{"formula": "O vacancy with 2 added Cl near the a-SiO2/a-InGaZnO4 interface (model 2)", "case": "1.2 Å into the amorphous InGaZnO4 from interface 1", "xc": "HSE06", "remark": "one site in one model; includes a wider rearrangement of the stack; this method missed its lab check", "transition level above valence band of amorphous InGaZnO4 (+2/0) [eV]": 1.27}